First-principles data

We ran HSE06 on N on C's site next to a vacancy of Si in 4H-SiC [P63mc] (4H polytype, charge -2, spin 1/2, on the hexagonal site of C and the quasi-cubic site of Si, about C1 symmetry, nucleus: C with 4 Si at 1.88 to 1.90 Å, 2.92 Å from the atom with the most spin) and found that its carbon-13 contact hyperfine coupling is 18.6 MHz, its axial component b of the carbon-13 hyperfine tensor (A∥ = a + 2b) is 4.02 MHz, its Voronoi atomic spin population ρ is 0.037 electrons, its integrated s spin density inside the atomic PAW sphere is 0.003 electrons and its integrated p spin density inside the atomic PAW sphere is 0.020 electrons.
We ran PBEsol on HSE06 geometries on the point defect Mg_{C} in cubic diamond (carbon) (charge +1, spin 3/2, about Td symmetry, nucleus: C with 4 C at 1.54 to 1.55 Å, 2.54 Å from the atom with the most spin, mean of 12 alike) and found that its carbon-13 contact hyperfine coupling is 1.93 MHz, its axial component b of the carbon-13 hyperfine tensor (A∥ = a + 2b) is -0.35 MHz and its Voronoi atomic spin population ρ is 0.012 electrons.